Computed values

Sn3Ge4C in P3m1
functional: r²SCAN+rVV10
E_form: 0.37 eV atom⁻¹

Cu₄Zn₂Sn₂SeS₃Te₄ in Cm, no. 8
functional: HSE06
remark: doubtful: it includes the strain energy of another functional's geometry
E_form: -0.41 eV atom⁻¹